Calculated properties

SiO<sub>2</sub>(101) (α-cristobalite, 4.9 single silanols/nm²), band of the antisymmetric Mo-C stretch of C bonded to Mo and O (mixed with the skeletal bend at C bonded to Mo and O; skeletal bend at Mo bonded to five C and O; 3 modes per cell) at the reacting site after the step Mo(CO)6 → Mo(CO)5* + CO, simulation cell of 1.6 nm² by r2SCAN+rVV10 (remark: the product may have lower forms; less sure, as it couples to atoms that were held) => share of the named motion in the band 46 %